trigonal Ga4Se3Te (space group P3m1) (shear strain of +0.75% between the [1-100] and [0001] directions) was studied in PBE+D3(BJ), where its average electron effective mass equals 0.09 m_e.
tetragonal ClFRb2 (space group P4/mmm) was studied in GGA-PBEsol, where its average electron effective mass equals 0.46 m_e.
Within GLLB-SC, BaTiS2H2 (space group Pmm2) (on the lattice of BaTiSe2H2) (remark: doubtful) is found to have an average electron effective mass of 1.07 m_e.
Within DFT-LDA, defect chalcopyrite Al2CdTe4 is found to have an average electron effective mass of 0.30 m_e.
Within r²SCAN, tetragonal Ba2O6SnTi (space group P4/mmm) (+2.4% [001] uniaxial strain, lateral dimensions fixed) (remark: doubtful) is found to have an average electron effective mass of 0.73 m_e.
Within r2SCAN+rVV10, trigonal AlAs6Ga5 (space group P3m1) is found to have an average electron effective mass of 0.08 m_e.
tetragonal ClKO4 (space group I41/a) was studied in r²SCAN, where its average electron effective mass equals 0.61 m_e.
Within GGA-PBE, BaSrMg4Sb4 (space group P-3m1) is found to have an average electron effective mass of 0.34 m_e.
Within TPSS, trigonal MoO9W2 (space group P-3m1) (remark: doubtful) is found to have an average electron effective mass of 0.22 m_e.
Within PBE+D3(BJ), monoclinic S2Se (space group C2) (at 2 gigapascals) (remark: doubtful) is found to have an average electron effective mass of 0.25 m_e.
Within DFT-LDA, a two-dimensional (2D) nanosheet of GeSe (remark: doubtful) is found to have an average electron effective mass of 0.12 m_e.
A two-dimensional (2D) nanosheet of MoSe6W2 was studied in GGA-PBEsol (remark: doubtful), where its average electron effective mass equals 0.47 m_e.